Simulation summary

dissociation of adsorbed SiCl$_{4}$ into adsorbed SiCl$_{3}$ and adsorbed Cl on the Si-terminated (021) surface of ZrSi$_{2}$ (c < a < b setting) / harmonic transition-state theory on optB88-vdW//rev-vdW-DF2 (remark: the same calculation in rev-vdW-DF2 missed its lab check on barriers; DFT didn't follow the whole path) / log10 k$_{f}$(200 °C) in s⁻¹ 8.9 / log10 k$_{f}$(300 °C) in s⁻¹ 9.5 / log10 k$_{f}$(400 °C) in s⁻¹ 9.9 / log₁₀(k_−1/s⁻¹), reverse step, per site with θ = 1 for each reacting adsorbate, T = 300 °C -4.4 / log10 of the reaction probability per incident gas molecule at 300 °C -2.5